Q: What does DFT-r2SCAN give for orthorhombic Ga2Mg4Sr (1 3 1) in Cmmm (Ga-terminated, with 2 Mg beneath)?
A: The WF is 3.71 eV.

Task: estimate the DFT-HSE06 result for tetragonal H7Mg2Sm (0 0 1) in P41212 (terminated by a half layer of H, with Mg, H, SmH3, H, Mg, 2 H, Mg, H, SmH3, H, Mg, 2 H, Mg, H, SmH3, H, Mg and 2 H beneath, from the bulk band edges) (remark: 4f levels left out).
Answer: electron affinity 3.57 eV

Task: estimate the DFT-r2SCAN result for Cl on O's site next to Zn on Ga's site in β-Ga2O3 in C2/m.
Answer: (+1/0) thermodynamic transition level above the valence band edge -0.04 eV

Task: estimate the DFT-r2SCAN result for the (001) surface of Cs3La(N3)6 in P-1 (ending in N over N and CsN, from the bulk band edges).
Answer: electron affinity 1.15 eV

Q: What does r2SCAN with HSE06 band edges give for B on Ge's site in SrMgGe in Pnma (in the growth that favours it most)?
A: The formation energy E_f of the defect with charge 0 for a Fermi level at the top of the valence band is 2.22 eV and the formation energy E_f of the defect with charge -1 for a Fermi level at the top of the valence band is 2.23 eV.

Q: What does r2SCAN+rVV10 give for a substitutionally disordered alloy of Mo(S1−xSex)2 (x = 0.6285) in R3m?
A: The enthalpy of mixing is 1.5 meV/atom, the interaction parameter of mixing Ω_mix is 0.009 eV per shared site, the mass per unit volume is 6.14 g/cm³ and the volume expansion relative to Vegard's rule is 0.5 %.

Task: estimate the DFT-HSE06 result for antisite vanadium on the calcium sublattice in orthorhombic Ca2ClO4V in Pbcm (Wyckoff position 4d (0.36, 0.53, 0.25)).
Answer: (+2/+1) thermodynamic transition level above the valence band edge 1.02 eV, (+2/+1) thermodynamic transition level below the conduction band edge 3.91 eV, (+1/0) thermodynamic transition level above the valence band edge 2.87 eV, (+1/0) thermodynamic transition level below the conduction band edge 2.06 eV, (0/−1) thermodynamic transition level above the valence band edge 3.97 eV and (0/−1) thermodynamic transition level below the conduction band edge 0.96 eV

Task: estimate the r2SCAN+rVV10 with HSE06 band edges result for H(i) in rhombohedral ordered Cd0.5Zn0.5Se in R3m (growth conditions most conducive to defect formation).
Answer: formation energy with the Fermi level at midgap 1.67 eV